Computed values

Q: What does DFT-PBEsol give for InS₄Sb (Cmmm, No. 65) (at the lattice parameters of InSbSe₄)?
A: The mean distance to the nearest neighbour is 2.632 Å and the mean distance from the S site to its 3 nearest neighbours is 2.699 Å.